Simulation summary

Task: estimate the LDA result for Hf2SiN [Immm].
Answer: N(E) within ~0.2 eV of E_F 0.484 states/eV per atom and mean Fermi speed 4.120 10⁵ m/s

Q: What does PBEsol give for BaNa₂SnS₂Se₂ [#5]?
A: The V/N is 27.6 Å³ per atom.

Task: estimate the HSE06 result for Ta₂C [#166].
Answer: calculated band gap E_g 0.00 eV
Experimentally, Ta2C (hexagonal) has a band gap of 0 eV (metallic, no gap).

Task: estimate the r2SCAN+rVV10 result for V₃CoIr₂ [#12].
Answer: V/N 12.9 Å³ per atom